Computed values

Within DFT-r2SCAN, trigonal Li₂PaF₆ in No. 162 is found to have a distance to the convex hull of 0.0 meV/atom, a cohesive energy per atom of 5.37 eV/atom, a calculated density of 5.45 g/cm³ and a SOC-corrected formation energy of -3.723 eV/atom.